Calculated properties

Formula  System  Functional  Remark  Highest harmonic wavenumber of H [cm⁻¹]  net Bader charge of H [e]
an O vacancy holding one H in amorphous InGaZnO4  charge +1, with H bonded to Ga at 1.60 Å, and 2.71 Å from the nearest O  r2SCAN  a learned potential made the glass; this method's wavenumbers just missed their lab check  1746  -0.44